Simulation summary

wurtzite AlN co-doped with Zn (8.33% of cation sites) and Hf (8.33% of cation sites), (0001) film, biaxial strain ε = -1%, one Al40Zn4Hf4N48 quasirandom cell, lowest-lying unconstrained +P to −P path found, 48 f.u. by r2SCAN (remark: not checked against measurements) -> ferroelectric switching energy barrier 85.9 meV per formula unit
polar orthorhombic (Pca21) HfO2 with N on 3.12% of the anion sites and compensating vacancies on 1.56% of the O sites, (111) film at -2% biaxial strain, Hf32O61N2 cell, lowest unconstrained path found for polarization reversal in 32 formula units by r²SCAN+rVV10 (remark: not checked against measurements) -> ferroelectric switching energy barrier 43.0 meV per formula unit